Simulation summary

- added Rh atom in a-Ta3N5, mean over cells' lowest sites: HSE06 on r²SCAN geometries (remark: not checked against measurements; a learned potential made the glass) (3+/1+) thermodynamic transition level above the valence band edge 1.40 eV